DFT results

bixbyite In2O3, Se_O defect, charge state +4, off-site Se (interstitial–vacancy-like), free-carrier scattering neglected, defect concentration 1×10²⁰ cm⁻³
functional: r²SCAN + T-matrix and Boltzmann transport
remark: this method missed its lab check on dopants that give free carriers
mean phonon-defect scattering rate τ⁻¹ at 0.5 THz from the mass perturbation VM alone: 0.0047 ns⁻¹
mean phonon-defect scattering rate τ⁻¹ at 1 THz from the mass perturbation VM alone: 0.077 ns⁻¹
mean phonon-defect scattering rate τ⁻¹ at 1.5 THz from the mass perturbation VM alone: 0.43 ns⁻¹
mean phonon-defect scattering rate τ⁻¹ at 2 THz from the mass perturbation VM alone: 1.6 ns⁻¹
mean phonon-defect scattering rate τ⁻¹ at 3 THz from the mass perturbation VM alone: 6.3 ns⁻¹
mean phonon-defect scattering rate τ⁻¹ at 4 THz from the mass perturbation VM alone: 10 ns⁻¹

fcc Ir Σ5(310)[001] symmetric tilt grain boundary with substitutional Th, one thorium atom for every 0.23 nm² of grain boundary, elongated normal to it at 0 K with transverse dimensions constrained, 44-site bicrystal of least width 3.9 Å, boundaries separated by 14 Å, strain based on the clean bicrystal's length, positive values tensile
functional: RPBE
remark: not fully relaxed
normal stress σ at a strain of 12.75%: 14.2 GPa
normal stress σ at a strain of 13.5%: 14.6 GPa
normal stress σ at a strain of 15%: 14.6 GPa
normal stress σ at a strain of 21%: 14.1 GPa

CuAu-I ordered In0.5Ga0.5As, nearest-neighbor Te_As–Zn_Ga pair, In and Ga in alternate (001) planes (the real alloy is mostly random), charge 0, atom: Zn with 3 As at 2.43 to 2.44 Å and 1 Te at 2.74 Å, part of the defect
functional: HSE06 ΔSCF on r²SCAN geometries
remark: such values missed their lab check, which had only other elements; one k-point can split like atoms by about 0.3 eV
Zn 2p core-level binding energy shift relative to substitutional Zn on the Ga site in charge state -1: 0.44 eV

amorphous In-Ga oxide (In:Ga = 1:5), O atom (bonded to 3 Ga; 3.62 Å from the defect) at interstitial H (charge +1; as a hydroxyl; nearest metals Ga at 2.3 Å, Ga at 2.6 Å, Ga at 2.8 Å, Ga at 2.8 Å and Ga at 2.8 Å)
functional: DFT (r2SCAN)
remark: such values missed their lab check; a learned potential made the glass
¹⁷O quadrupolar coupling constant C_Q: 5.96 MHz
quadrupolar asymmetry: 0.10

reaction W(CH3)6(g) + 3 chd(g) → W(s) + 3 C6H6(g) + 6 CH4(g), chd: 1,3-cyclohexadiene
functional: ωB97M-V with measured sublimation enthalpies
remark: this method missed its lab check
ΔH_298K for the reaction: -8.32 eV

zinc-blende Si0.5Ge0.5, vanadium in an interstitial position, an ordered alloy, charge 0, spin 1/2, about C3v symmetry, nucleus: Si with 4 Ge at 2.40 Å, 8.21 Å from the atom with the most spin, mean of 6 alike
functional: PBEsol on HSE06 geometries
remark: the ground state is unsure
spin-up minus spin-down electron count in the atom's Voronoi cell: -0.001 electrons

RuTi (Pm-3m), Sn on Ti's site
functional: DFT (r2SCAN)
Sn Bader charge: 0.34 e
magnetic moment on the Sn atom: 0 μB
defect relaxation volume: 3.9 Å3
shortest tin-ruthenium distance: 2.71 Å
shortest tin-titanium distance: 3.06 Å

amorphous In-Ga-Zn oxide (In:Ga:Zn = 5:1:3), O atom (neighbours In at 2.06 Å (which has 4 O), In at 2.21 Å (6 O), In at 2.24 Å (5 O), In at 2.25 Å (6 O); 2.52 Å from the defect) at an O vacancy (charge +2; the missing O was bonded to 3 In and 1 Zn; nearest metals Zn at 2.2 Å, In at 2.4 Å, In at 2.5 Å, In at 2.6 Å and In at 3.0 Å), 1 eV broadening, energy scale calibrated to ZnO's measured peak
functional: r²SCAN with half a core hole
remark: not checked against measurements; a learned potential made the glass
cross section at the 1st of 4 maxima in the O K-edge NEXAFS spectrum: 1.06 Mb
σ_peak (O K-edge, 2nd of 4 peaks): 1.05 Mb
O K-edge absorption cross section at the 3rd of 4 peaks: 0.75 Mb
maximum cross-section of the 4th of 4 peaks in the O K-edge absorption spectrum: 0.50 Mb

a-In–Ga–Zn–O with cation ratio In:Ga:Zn = 1:3:2, Ga atom (bonded to 5 O at 1.87 to 2.01 Å), quenched, defect-free, sample ID 6
functional: r²SCAN with semicore states
remark: such values missed their lab check; a learned potential made the glass
⁷¹Ga C_Q: 9.8 MHz

hydroxylated hexagonal La2O3(0001) (10.0 OH/nm²), O atom (bonded to C; accepting 3 H bonds from O) of intact adsorbed hexafluoroacetylacetone (enol), at a coverage of 0.83/nm²
functional: r²SCAN ΔSCF on r²SCAN+rVV10 geometries
remark: not checked against measurements; one of several forms of this termination; the surface is metastable, as it has a lower form; a bond of the surface opens
initial-state part of the O 1s shift (relative to O bonded to C in gaseous Hhfac): -3.11 eV

the reactant complex of the gas-phase silylation InF3 + Si2Cl6 → In(SiCl3)F2 + SiCl3F, singlet
functional: PW6B95-D3(BJ)//ωB97X-D3(BJ)
remark: not checked against measurements
enthalpy at 298 K with respect to the infinitely separated reactants: -57.4 kJ mol⁻¹

interface-adjacent H interstitial in the Al2O3/Al0.25Ga0.75N(0001) heterostructure, N-face (000-1) Al0.25Ga0.75N/amorphous Al2O3 interface 2, 2.1 Å on the a-Al2O3 side, bonded to 1 O in charge state +1, to 2 Al in charge state -1
functional: TASK
remark: one site in one model; shallow levels aren't counted; its depth differs with its charge
preferred charge state in the p-type limit (Fermi level at the Al0.25Ga0.75N VBM): 1 e
stable charge q at the Al0.25Ga0.75N conduction-band edge Fermi level position: -1 e